DFT results

Q: What does LAK on r²SCAN geometries give for a Zn atom (bonded to 4 O; 3.91 Å from the defect) at interstitial H (charge -1; as a hydroxyl; nearest metals Zn at 2.4 Å, Zn at 2.4 Å, Zn at 2.5 Å, Ga at 2.8 Å and In at 3.0 Å) in a-InGaZnO (In:Ga:Zn = 1:1:2) (remark: such values missed their lab check; a learned potential made the glass; it may ionize in a larger cell; metals trap two of the electrons, and in HSE06 such forms are almost never as stable as charge +1)?
A: The quadrupole coupling C_Q of ⁶⁷Zn is 20.3 MHz.

Q: What does DFT-PBEsol give for the Mo monomer on Ru(0001) with a quarter of the first-layer atoms replaced by Ge (remark: the added element's arrangement is assumed)?
A: The energy change on exchange with a surface atom is -1.927 eV.

Task: estimate the r²SCAN + T-matrix and Boltzmann transport result for boron replacing gallium in rhombohedral ZnInGaO<sub>4</sub> (space group R3m, No. 160) (ordered structure, neutral charge state, defect concentration 1×10²⁰ cm⁻³) (remark: this method missed its lab check; the real, disordered material conducts heat much less well).
Answer: mean phonon-defect scattering rate from the force-constant change alone (0.5 THz) 0.020 ns⁻¹, mean phonon-defect scattering rate from the force-constant change alone (1 THz) 0.25 ns⁻¹, mean phonon-defect scattering rate from the force-constant change alone (1.5 THz) 1.4 ns⁻¹, mean phonon-defect scattering rate from the force-constant change alone (2 THz) 8.1 ns⁻¹, mean phonon-defect scattering rate from the force-constant change alone (3 THz) 57 ns⁻¹ and mean phonon-defect scattering rate from the force-constant change alone (4 THz) 75 ns⁻¹

Task: estimate the RPBE//r²SCAN+rVV10 result for the reaction O-Hf(C5H5)(NMe2)2* + H2O → O-Hf(C5H5)(NMe2)(OH)* + HNMe2 (co-reactant's ligand exchange; following O-H* + HfCp(NMe2)3 → O-Hf(C5H5)(NMe2)2* + HNMe2; the grafted Hf is bonded to one O of the surface) on hydroxylated (101) surface of α-cristobalite SiO<sub>2</sub>, 4.9 OH nm⁻², all single silanols (cell cross-section 1.63 nm² parallel to the surface) (remark: not checked against measurements).
Answer: adsorption energy before reaction (negative if bound) -0.34 eV, reaction energy (from the separated reactants to the separated products) -0.98 eV, reaction energy (from the separated reactants to the adsorbed products, before desorption) -0.30 eV and desorption energy of the gaseous product -0.67 eV

Task: estimate the a mean-field microkinetic model on rev-vdW-DF2 (worse than guessing on published processes) result for thermal ALD of Ir on Ir(111) using Ir(C<sub>2</sub>H<sub>4</sub>)<sub>2</sub>(acac) and O<sub>2</sub> (doses: 10 Pa for 2 s then 100 Pa for 10 s, with 5 s purges, acac: acetylacetonate) (remark: this model missed its lab check; the model has no sink for the precursor's carbon, so any that stays limits growth; no growth of Ir, with solid C favoured; that may be false, as this functional puts deposition too far uphill; not yet steady).
Answer: net Ir growth per cycle (100 °C) 0.00 atoms/nm²

Task: estimate the HISS result for H_i in a-In-Ga-O (In:Ga = 1:2) (site-averaged) (remark: a learned potential made the glass; leaves out levels buried in the valence band, so may be too shallow).
Answer: filled Kohn-Sham level of H relative to the conduction band minimum (charge -1) -3.28 eV

Task: estimate the one-shot HSE06 on r²SCAN+rVV10 orbitals and geometries result for a free-standing (01-12) film of 5 cation layers cut from α (corundum, R-3c) Al2O3 (indexed on a 4.8 × 4.8 × 13.0 Å cell, bare) (remark: not checked against measurements).
Answer: surface energy (mean of both faces) 2.2 J/m2 and energy relative to the bulk α (corundum, R-3c) phase 662.0 meV per cation

Task: estimate the LAK on r²SCAN geometries result for an O atom (bonded to 3 In and 1 Zn; 3.48 Å from the defect) at an O vacancy (charge +2; the missing O was bonded to 2 In and 1 Ga; nearest metals In at 2.2 Å, Ga at 2.9 Å, Zn at 3.2 Å, In at 3.4 Å and Ga at 3.8 Å) in a-InGaZnO (In:Ga:Zn = 2:1:1) (remark: such values missed their lab check; a learned potential made the glass).
Answer: quadrupole coupling C_Q of ¹⁷O 1.86 MHz